First-principles data

splitting of adsorbed CH into adsorbed carbon and hydrogen atoms on the iridium (111) surface already carrying 3.9 nitrogen atoms per square nanometer, 1.03 nm² surface supercell | rev-vdW-DF2 (remark: this method missed its lab check on clean surfaces' barriers) | ETS − EIS, with the adsorbed reactant as initial state 1.28 eV | reverse barrier height, Eb,rev, from products at infinite separation on the surface 0.55 eV | ΔEa,app (covered − clean), with gas-phase reference states 0.62 eV
cleavage reaction N2H4(a) → 2 NH2(a) on the N(CH3)2-covered Mo(321) facet (3.6 N(CH3)2 per square nanometre), 1.11 nm² surface supercell | RPBE//rev-vdW-DF2 | ETS − EIS, with the adsorbed reactant as initial state 0.45 eV | reverse barrier height, Eb,rev, from products at infinite separation on the surface 3.41 eV | ΔEa,app (covered − clean), with gas-phase reference states 1.48 eV
the reaction Ru(CH2CHCHCH2)(PhEt)* → Ru(cyclo[C(CH2CH2)CHCHCHCHCH])(CH2CHCHCH2)* + H* on Ru(10-15) precovered with 5.9 O per nm², 1.69 nm² cell, PhEt: ethylbenzene | rev-vdW-DF2 (remark: this method missed its lab check on clean surfaces' barriers; the layer rearranges into a higher form than its reference, and a lower one may exist; the search may have missed a lower arrangement of the layer) | ETS − EIS, with the adsorbed reactant as initial state 0.63 eV | saddle-point energy with respect to the gaseous reactant -2.32 eV
splitting of adsorbed CH into adsorbed carbon and hydrogen atoms on the rhodium (211) surface already carrying 5.6 carbon atoms per square nanometer, 1.07 nm² surface supercell | RPBE//rev-vdW-DF2 (remark: the layer rearranges into a lower form than its reference; the layer has a lower arrangement that the search missed; the surface itself rearranges; counts from the reactant's rearranged layer) | ETS − EIS, with the adsorbed reactant as initial state 1.20 eV | reverse barrier height, Eb,rev, from products at infinite separation on the surface 0.66 eV
reaction Al(N(CH3)2)3* → Al(N(CH3)2)2* + N(CH3)2* on Al/Ni-terminated NiAl(110) precovered with 1.2 iPr-dad per nm², 1.64 nm² cell, iPr-dad: 1,4-diisopropyl-1,4-diazabutadiene | r2SCAN+rVV10//rev-vdW-DF2 (remark: the same calculation in rev-vdW-DF2 missed its lab check on clean surfaces' barriers) | ETS − EIS, with the adsorbed reactant as initial state 0.95 eV | ΔEa,app (covered − clean), with gas-phase reference states 0.55 eV